Simulation summary

DFT-r2SCAN predicts that an O atom (neighbours Ga at 1.88 Å (which has 3 O), Zn at 2.04 Å (4 O), Zn at 2.10 Å (4 O), Zn at 2.16 Å (5 O); 3.1 Å from the defect) at an O vacancy (charge +1; the missing O was bonded to 1 Ga and 2 Zn; nearest metals Zn at 1.7 Å, Ga at 1.7 Å, Zn at 2.3 Å, Zn at 2.6 Å and Ga at 3.3 Å) in a-InGaZnO (In:Ga:Zn = 1:3:6) (remark: not checked against measurements; a learned potential made the glass; this form is never the stable one in HSE06) has a ¹⁷O a_iso of -31.0 MHz, a ¹⁷O HFC tensor principal value of least magnitude of -17.8 MHz, an intermediate-magnitude ¹⁷O A-tensor principal component of -18.0 MHz and a largest-magnitude principal component of the oxygen-17 hyperfine interaction of -57.1 MHz. DFT-r2SCAN gives an O atom (neighbours Ga at 1.86 Å (which has 4 O), Zn at 1.95 Å (4 O), In at 2.19 Å (5 O); H at 1.76 Å; 1.76 Å from the defect) with the most spin in its sphere at an O vacancy holding two H (charge +1; as two H on metals; the missing O was bonded to 2 In, 1 Ga and 1 Zn; nearest metals Ga at 1.7 Å, Zn at 2.0 Å, In at 2.6 Å, In at 2.9 Å and Ga at 3.1 Å) in a-InGaZnO4 (low density, 5.53 g/cc) (remark: a learned potential made the glass; the structure isn't a minimum in HSE06; this form is never the stable one in HSE06) a ¹⁷O a_iso of -118 MHz, a ¹⁷O HFC tensor principal value of least magnitude of -69.0 MHz, an intermediate-magnitude ¹⁷O A-tensor principal component of -71.0 MHz and a largest-magnitude principal component of the oxygen-17 hyperfine interaction of -213 MHz. LAK on r2SCAN geometries predicts that an O atom (neighbours Ga at 1.86 Å (which has 3 O), Ga at 1.88 Å (4 O), Zn at 1.96 Å (4 O); 2.74 Å from the defect) at an O vacancy holding one H (charge 0; as H on metal; the missing O was bonded to 1 Ga and 3 Zn; nearest metals Zn at 1.4 Å, Ga at 1.8 Å, Ga at 3.2 Å, Zn at 3.4 Å and Ga at 3.6 Å) in a-InGaZnO (In:Ga:Zn = 1:3:2) (remark: not checked against measurements; a learned potential made the glass; this form is never the stable one in HSE06) has a ¹⁷O a_iso of -57.7 MHz, a ¹⁷O HFC tensor principal value of least magnitude of -46.9 MHz, an intermediate-magnitude ¹⁷O A-tensor principal component of -47.2 MHz and a largest-magnitude principal component of the oxygen-17 hyperfine interaction of -79.1 MHz. LAK on r2SCAN geometries predicts that an O atom (neighbours Ga at 1.85 Å (which has 3 O), Ga at 1.89 Å (5 O), Ga at 1.99 Å (5 O); 5.03 Å from the defect) at an O vacancy holding two H (charge +1; as one H on metal and a hydroxyl; the missing O was bonded to 3 Ga; nearest metals Ga at 2.0 Å, Ga at 2.2 Å, Ga at 2.6 Å, Ga at 2.7 Å and Ga at 2.9 Å) in am-Ga2O3 (remark: not checked against measurements; a learned potential made the glass; this form is never the stable one in HSE06) has a ¹⁷O a_iso of -67.2 MHz, a ¹⁷O HFC tensor principal value of least magnitude of -57.2 MHz, an intermediate-magnitude ¹⁷O A-tensor principal component of -57.9 MHz and a largest-magnitude principal component of the oxygen-17 hyperfine interaction of -86.5 MHz. HSE06 on r2SCAN geometries predicts that an O atom (neighbours Ga at 1.91 Å (which has 4 O), Zn at 2.02 Å (3 O), Zn at 2.04 Å (4 O), Zn at 2.10 Å (4 O); 3.43 Å from the defect) at an O vacancy (charge +1; the missing O was bonded to 1 Ga and 2 Zn; nearest metals Zn at 1.7 Å, Zn at 1.8 Å, Ga at 2.5 Å, Zn at 2.7 Å and Zn at 2.8 Å) in amorphous Ga-Zn oxide (Ga:Zn = 1:5) (remark: not checked against measurements; a learned potential made the glass; this form is never the stable one in HSE06) has a ¹⁷O a_iso of -45.9 MHz, a ¹⁷O HFC tensor principal value of least magnitude of -38.0 MHz, an intermediate-magnitude ¹⁷O A-tensor principal component of -38.2 MHz and a largest-magnitude principal component of the oxygen-17 hyperfine interaction of -61.6 MHz. LAK on r2SCAN geometries gives an O atom (neighbours Ga at 1.84 Å (which has 4 O), Zn at 1.94 Å (4 O), In at 2.06 Å (5 O); 2.62 Å from the defect) at an O vacancy (charge +1; the missing O was bonded to 1 In, 1 Ga and 2 Zn; nearest metals Zn at 2.2 Å, Ga at 2.3 Å, In at 2.5 Å, Zn at 2.7 Å and Zn at 2.9 Å) in a-InGaZnO (In:Ga:Zn = 1:1:2) (remark: not checked against measurements; a learned potential made the glass; this form is never the stable one in HSE06) a ¹⁷O a_iso of -71.2 MHz, a ¹⁷O HFC tensor principal value of least magnitude of -62.6 MHz, an intermediate-magnitude ¹⁷O A-tensor principal component of -63.2 MHz and a largest-magnitude principal component of the oxygen-17 hyperfine interaction of -87.8 MHz. LAK on r2SCAN geometries gives an O atom (neighbours Ga at 1.90 Å (which has 4 O), Zn at 1.96 Å (4 O), Zn at 2.00 Å (4 O); 2.09 Å from the defect) at an O vacancy (charge +1; the missing O was bonded to 1 In and 2 Ga; nearest metals Ga at 1.7 Å, In at 1.8 Å, Ga at 2.8 Å, Zn at 3.3 Å and Ga at 3.4 Å) in a-InGaZnO (In:Ga:Zn = 1:2:1) (remark: not checked against measurements; a learned potential made the glass; this form is never the stable one in HSE06) a ¹⁷O a_iso of -65.2 MHz, a ¹⁷O HFC tensor principal value of least magnitude of -56.2 MHz, an intermediate-magnitude ¹⁷O A-tensor principal component of -56.4 MHz and a largest-magnitude principal component of the oxygen-17 hyperfine interaction of -83.1 MHz. LAK on r2SCAN geometries predicts that an O atom (neighbours Ga at 1.79 Å (which has 4 O), Zn at 1.93 Å (4 O), Zn at 1.98 Å (5 O); 2.39 Å from the defect) at interstitial H (charge 0; as H on metal; nearest metals Zn at 1.7 Å, Ga at 1.9 Å, Ga at 2.6 Å, Zn at 2.8 Å and Ga at 3.4 Å) in amorphous gallium-zinc oxide (2:1 Ga:Zn) (remark: a learned potential made the glass; the structure isn't a minimum in HSE06; this form is never the stable one in HSE06) has a ¹⁷O a_iso of -38.1 MHz, a ¹⁷O HFC tensor principal value of least magnitude of -25.3 MHz, an intermediate-magnitude ¹⁷O A-tensor principal component of -25.5 MHz and a largest-magnitude principal component of the oxygen-17 hyperfine interaction of -63.5 MHz. DFT-r2SCAN predicts that an O atom (neighbours In at 2.06 Å (which has 5 O), In at 2.20 Å (6 O), In at 2.27 Å (6 O); 3.36 Å from the defect) at an O vacancy (charge +1; the missing O was bonded to 4 In; nearest metals In at 2.1 Å, In at 2.1 Å, In at 2.4 Å, In at 2.4 Å and Ga at 3.8 Å) in amorphous In-Ga oxide (In:Ga = 2:1) (remark: not checked against measurements; a learned potential made the glass; it may ionize in a larger cell) has a ¹⁷O a_iso of -36.3 MHz, a ¹⁷O HFC tensor principal value of least magnitude of -26.1 MHz, an intermediate-magnitude ¹⁷O A-tensor principal component of -26.4 MHz and a largest-magnitude principal component of the oxygen-17 hyperfine interaction of -56.4 MHz. HSE06 on r2SCAN geometries gives an O atom (neighbours In at 2.12 Å (which has 5 O), In at 2.13 Å (5 O), In at 2.17 Å (5 O); 2.41 Å from the defect) at an O vacancy (charge +1; the missing O was bonded to 3 In and 1 Zn; nearest metals Zn at 1.9 Å, In at 2.1 Å, In at 2.2 Å, In at 2.8 Å and Zn at 3.0 Å) in amorphous In-Ga-Zn oxide (In:Ga:Zn = 5:1:3) (remark: not checked against measurements; a learned potential made the glass; it may ionize in a larger cell; this form is never the stable one in HSE06) a ¹⁷O a_iso of -72.9 MHz, a ¹⁷O HFC tensor principal value of least magnitude of -65.4 MHz, an intermediate-magnitude ¹⁷O A-tensor principal component of -66.3 MHz and a largest-magnitude principal component of the oxygen-17 hyperfine interaction of -87.1 MHz. HSE06 on r2SCAN geometries gives an O atom (neighbours Zn at 2.01 Å (which has 4 O), In at 2.10 Å (5 O), In at 2.12 Å (3 O); 2.85 Å from the defect) at an O vacancy (charge +1; the missing O was bonded to 1 In and 2 Zn; nearest metals In at 1.4 Å, Zn at 2.5 Å, Zn at 2.8 Å, In at 3.0 Å and Zn at 3.2 Å) in amorphous In-Ga-Zn oxide (In:Ga:Zn = 2:1:3) (remark: not checked against measurements; a learned potential made the glass; this form is never the stable one in HSE06) a ¹⁷O a_iso of -70.7 MHz, a ¹⁷O HFC tensor principal value of least magnitude of -57.1 MHz, an intermediate-magnitude ¹⁷O A-tensor principal component of -57.6 MHz and a largest-magnitude principal component of the oxygen-17 hyperfine interaction of -97.3 MHz. LAK on r2SCAN geometries predicts that an O atom (neighbours Ga at 1.82 Å (which has 3 O), Ga at 1.89 Å (4 O), Zn at 2.03 Å (5 O); 2.74 Å from the defect) at an O vacancy (charge +1; the missing O was bonded to 1 In, 1 Ga and 1 Zn; nearest metals Ga at 1.7 Å, In at 2.1 Å, Zn at 2.4 Å, In at 3.5 Å and In at 3.5 Å) in a-InGaZnO (In:Ga:Zn = 1:1:4) (remark: not checked against measurements; a learned potential made the glass; it may ionize in a larger cell; this form is never the stable one in HSE06) has a ¹⁷O a_iso of -97.0 MHz, a ¹⁷O HFC tensor principal value of least magnitude of -86.0 MHz, an intermediate-magnitude ¹⁷O A-tensor principal component of -86.0 MHz and a largest-magnitude principal component of the oxygen-17 hyperfine interaction of -118 MHz.